DFT results

At the r²SCAN level, AgCuSc2Sn2 (P3m1) shows a mean Bader charge (Sc) of 1.53 e, a mean Bader charge (Cu) of -0.62 e, a mean Bader charge (Ag) of -0.90 e and a mean Bader charge (Sn) of -0.77 e.
According to r2SCAN+U, FeMg6O8V (Cmmm) has a mean Bader charge (Mg) of 1.75 e, a mean Bader charge (Fe) of 1.40 e, a mean Bader charge (V) of 1.45 e and a mean Bader charge (O) of -1.67 e.
According to r²SCAN, Al3Mg8 (P-1) has a mean Bader charge (Mg) of 1.35 e and a mean Bader charge (Al) of -3.61 e.
At the r2SCAN+U level, BaO11V6 (Cmcm) shows a mean Bader charge (Ba) of 1.60 e, a mean Bader charge (V) of 2.03 e and a mean Bader charge (O) of -1.25 e.
According to r²SCAN, BaGeSrZn (F-43m) has a mean Bader charge (Ba) of 1.12 e, a mean Bader charge (Sr) of 1.32 e, a mean Bader charge (Zn) of -0.67 e and a mean Bader charge (Ge) of -1.77 e.
At the r²SCAN level, Cu3MnS4 (I-42m) shows a mean Bader charge (Cu) of 0.65 e, a mean Bader charge (Mn) of 1.23 e and a mean Bader charge (S) of -0.79 e.
According to r2SCAN+rVV10, Sc5Te6 (P-3m1) has a mean Bader charge (Sc) of 1.55 e and a mean Bader charge (Te) of -1.29 e.
At the r²SCAN level, Co3Ga4 (C2/m) shows a mean Bader charge (Co) of -0.27 e and a mean Bader charge (Ga) of 0.20 e.
According to r²SCAN, SrCa2Ge (Cmcm) has a mean Bader charge (Sr) of 1.15 e and a mean Bader charge (Ge) of -2.69 e.
According to r2SCAN+U, Mn3O24P6Te2Ti (R3) has a mean Bader charge (Mn) of 1.62 e, a mean Bader charge (Ti) of 2.51 e, a mean Bader charge (P) of 3.87 e, a mean Bader charge (Te) of 2.51 e and a mean Bader charge (O) of -1.48 e.
According to r2SCAN+rVV10, InNa2PuTe4 (P2/m) has a mean Bader charge (Na) of 0.85 e, a mean Bader charge (In) of 0.95 e, a mean Bader charge (Pu) of 1.61 e and a mean Bader charge (Te) of -1.06 e.
At the r²SCAN level, CeRu2Al10 (Cmcm) shows a mean Bader charge (Ce) of 1.28 e, a mean Bader charge (Ru) of -5.06 e and a mean Bader charge (Al) of 0.88 e.
At the r2SCAN+rVV10 level, Br2CsGeI (P4/mmm) shows a mean Bader charge (Cs) of 0.85 e, a mean Bader charge (Ge) of 0.91 e, a mean Bader charge (I) of -0.52 e and a mean Bader charge (Br) of -0.62 e.
At the r2SCAN+U level, Co5(HPO4)2(PO4)2·4H2O (C2/c) shows a mean Bader charge (Co) of 1.49 e, a mean Bader charge (H) of 0.65 e, a mean Bader charge (P) of 3.88 e and a mean Bader charge (O) of -1.47 e.
According to r2SCAN+rVV10, Li2SeBr6 (P-31m) has a mean Bader charge (Li) of 0.90 e, a mean Bader charge (Se) of 0.87 e and a mean Bader charge (Br) of -0.45 e.
At the r²SCAN level, Pd2RhTi3 (Pmmm) shows a mean Bader charge (Ti) of 1.31 e, a mean Bader charge (Rh) of -1.40 e and a mean Bader charge (Pd) of -1.27 e.
At the r²SCAN level, Ge4La2RhRu3 (P-4m2) shows a mean Bader charge (La) of 1.60 e, a mean Bader charge (Ru) of -0.58 e, a mean Bader charge (Rh) of -0.69 e and a mean Bader charge (Ge) of -0.19 e.
According to r²SCAN, CuMg6Pt5 (P2/m) has a mean Bader charge (Mg) of 1.61 e, a mean Bader charge (Pt) of -1.81 e and a mean Bader charge (Cu) of -0.61 e.
According to r2SCAN+rVV10, Ba2BiBr (R-3m) has a mean Bader charge (Ba) of 1.34 e, a mean Bader charge (Bi) of -1.80 e and a mean Bader charge (Br) of -0.88 e.
At the r²SCAN level, AuPPt4 (C2/c) shows a mean Bader charge (Pt) of -0.14 e, a mean Bader charge (Au) of 0.00 e and a mean Bader charge (P) of 0.57 e.
At the r²SCAN level, Hf2LiNa3Se6 (C2/m) shows a mean Bader charge (Na) of 0.86 e, a mean Bader charge (Li) of 0.91 e, a mean Bader charge (Hf) of 2.15 e and a mean Bader charge (Se) of -1.30 e.
According to r2SCAN+rVV10, Bi2HgSr2 (Cmc21) has a mean Bader charge (Sr) of 1.39 e, a mean Bader charge (Hg) of -0.44 e and a mean Bader charge (Bi) of -1.17 e.
At the r²SCAN level, AgIn8Y2 (P4/mmm) shows a mean Bader charge (Y) of 1.48 e, a mean Bader charge (Ag) of -0.53 e and a mean Bader charge (In) of -0.30 e.
According to r2SCAN+rVV10, AgBiS4Sr2 (P2/m) has a mean Bader charge (Ag) of 0.47 e, a mean Bader charge (Sr) of 1.51 e, a mean Bader charge (Bi) of 1.39 e and a mean Bader charge (S) of -1.22 e.
At the r²SCAN level, MnO2Se2Y2 (P-4m2) shows a mean Bader charge (Y) of 2.16 e, a mean Bader charge (Mn) of 1.08 e, a mean Bader charge (O) of -1.42 e and a mean Bader charge (Se) of -1.28 e.
At the r2SCAN+U+rVV10 level, AgBr6Cs2V (Fm-3m) shows a mean Bader charge (Cs) of 0.86 e, a mean Bader charge (Ag) of 0.59 e, a mean Bader charge (V) of 1.63 e and a mean Bader charge (Br) of -0.65 e.
According to r²SCAN, Cs2F12MgZn3 (R-3m) has a mean Bader charge (Cs) of 0.95 e, a mean Bader charge (Mg) of 1.79 e, a mean Bader charge (Zn) of 1.69 e and a mean Bader charge (F) of -0.73 e.
At the r2SCAN+rVV10 level, ErRb3S6Sc2 (C2/m) shows a mean Bader charge (Rb) of 0.79 e, a mean Bader charge (Er) of 1.97 e, a mean Bader charge (Sc) of 1.90 e and a mean Bader charge (S) of -1.36 e.
According to r2SCAN+rVV10, S4N2 (P42nm) has a mean Bader charge (N) of -1.47 e and a mean Bader charge (S) of 0.73 e.
At the r2SCAN+U level, Cr2O10P3 (P21/m) shows a mean Bader charge (Cr) of 1.81 e, a mean Bader charge (P) of 3.89 e and a mean Bader charge (O) of -1.53 e.
According to r²SCAN, NiRhSnTi (F-43m) has a mean Bader charge (Ti) of 1.45 e, a mean Bader charge (Ni) of -0.47 e, a mean Bader charge (Rh) of -1.21 e and a mean Bader charge (Sn) of 0.23 e.
At the r²SCAN level, Mn7W6 (R-3m) shows a mean Bader charge (W) of 0.02 e and a mean Bader charge (Mn) of -0.01 e.